{"formula": "(101) face of α-cristobalite SiO2 carrying 4.9 NH2 per nm²", "case": "etch step (*O)SiF3 + Cl2(g) → *OCl + SiClF3(g) (Cl2 breaking the last Si-O back bond; once the site has reacted with 2 HF), simulation box with 1.63 nm² in-plane area", "xc": "r2SCAN+rVV10", "remark": "the surface is metastable, as it has a lower form", "length of the new O-Cl bond in the product [Å]": 1.68}